reaction O2* → 2 O* on Ni/Si-terminated NiSi(010) (axes b < a < c)
functional: r2SCAN+rVV10//rev-vdW-DF2
remark: the same calculation in rev-vdW-DF2 missed its lab check; it probably has a faster way to split; no saddle was found on the path; the top lies below the separated reactants or products
proposed-path barrier height above the adsorbed initial state: -0.01 eV
E_max(proposed path) − E(gas-phase reactant): -3.42 eV

elementary step Al(CH3CH(CH2)CH3)F2* ⟶ AlF2* + CH3CH(CH2)CH3* on Al/Co-terminated CoAl(110)
functional: optB88-vdW//rev-vdW-DF2
remark: the same calculation in rev-vdW-DF2 missed its lab check; an earlier saddle may be higher; no saddle was found on the path
proposed-path barrier height above the adsorbed initial state: 0.29 eV
E_max(proposed path) − E(gas-phase reactant): -1.72 eV